SrSmAl3O7 (space group Cmm2) by HSE06 (remark: 4f levels left out) → theoretical band gap 5.96 eV
Gd2Hg (space group I4/mmm, no. 139) by r²SCAN → ΔH_f -0.41 eV per atom
ScNiZn(210) slab (space group Pnma, no. 62), non-spin-polarized by r2SCAN+rVV10 → workfunction 4.03 eV
LiGeTe2 (space group P-1, no. 2), start: r²SCAN by GW (G0W0@r2SCAN) → theoretical band gap 1.29 eV
Cu16Hg7RuSi8Te24S8(001) slab (space group Cm, no. 8) by r2SCAN+rVV10 (remark: may be polar) → γ_surf 0.48 J/m^2
Ti4MnRu3 (space group P4/mmm, no. 123) by r²SCAN → volume per atom 14.4 A^3/atom
CsGaP(201) slab (space group C2/m, no. 12) by r2SCAN+rVV10 → γ_surf 0.22 J/m^2
TiTa3C4 (space group Cmmm), (010) surface by r²SCAN → γ_surf 1.70 J/m^2
six-layer hexagonal barium ruthenium trioxide(11-22) slab by r²SCAN → workfunction 4.25 eV
Zr2InC MAX phase, neutral vacancy on the C sublattice (V_C) by r²SCAN → vacancy-induced change in total magnetic moment 0.00 Bohr magnetons
ScCrB4 (space group Pbam, no. 55) by r²SCAN → density ρ 4.32 g/cm3, energy above the convex hull of competing phases -56 meV per atom, cohesive energy of the solid 6.12 eV per atom, Fermi-level density of states 0.04 per eV per atom
MgCdSe2 (space group Pna21) by r2SCAN+rVV10, without spin-orbit coupling, averaged at 300 K, over all directions → average effective mass of holes 1.57 m₀
pyrochlore Tl2Mn2O7(110) slab by r²SCAN → γ_surf 1.16 J/m^2
Cu2SBr (space group I-42d, no. 122) by r²SCAN → A({001})/A_total from the Wulff construction 0.0 %
Cu3Nb2O8 (space group P-1, no. 2) by r2SCAN+U → volume per atom 11.5 A^3/atom
AgAsO3 (space group R-3) by r²SCAN → net magnetization 0.00 Bohr magnetons per atom
NbSiO4 (space group Pnma, no. 62) by r²SCAN → ΔH_f -2.83 eV per atom
CuTa2Te4 (space group Pm, no. 6) by r²SCAN (remark: with most of the surface rearranged) → area-averaged γ of the equilibrium crystal shape (ECS) 0.32 J/m^2, proportion of the equilibrium particle surface occupied by the dominant facet type 43 %, flatness of the Wulff polyhedron 1.31, equilibrium crystal shape (ECS) elongation 1.09, equilibrium morphology sphericity 0.84, E_f of a 5 nm nanoparticle -0.266 eV per atom
ScGaO3 (space group P6_3cm, no. 185) by r2SCAN+rVV10 → DOS effective mass of electrons m_de 0.45 m₀, hole DOS mass 8.55 m₀, minimum energy separation to the next conduction band for states near the CBM 0.88 eV, lightest principal electron mass 0.43 m₀, electron effective mass in the heaviest direction 0.51 m₀, magnitude of the exchange splitting of the conduction band edge 0.00 eV
MgZn4Se5 (space group I-4, no. 82) by r²SCAN → density ρ 4.83 g/cm3, energy above the convex hull of competing phases 8 meV per atom, cohesive energy of the solid 2.99 eV per atom
AsTe2 (space group C2) by optB86b-vdW → ΔH_f 0.04 eV per atom
Tl16Hg7RuTe16 (space group P1, no. 1) by r2SCAN+rVV10 → volume per atom 33.2 A^3/atom
Ba3(BO3)As (space group P63/mmc) by G0W0@r2SCAN → one-shot GW band gap 2.92 eV
perovskite-type GdRh3B by r²SCAN → bulk modulus B 191 GPa